Crystal & System & Method & Remark & Lower limit of log10 of the uptake rate on oxidised W over that on HfO2 (250 °C) & Upper limit of log10 of the uptake rate on oxidised W over that on HfO2 (250 °C) \\
\hline
amorphous WO3 with 4.1 OH per nm² (a model of tungsten's native oxide) versus amorphous HfO2 with 6.7 OH per nm² & initial uptake of MoO2Cl2 after the inhibitor butanethiol (100 Pa; a layer with a one-molecule gap in each cell wherever it stays), precursor at 10 Pa & transition-state theory on r2SCAN+rVV10 (no better than guessing on published processes) & this method missed its lab check on sticking probabilities; first steps on ideal surfaces, not a film's selectivity; one patch of a glass that a learned potential made; the limits are for a further step that takes 1 s or no time; this approach missed its lab check on selectivity; uptake on oxidised W is rough & -2.2 & -0.5 \\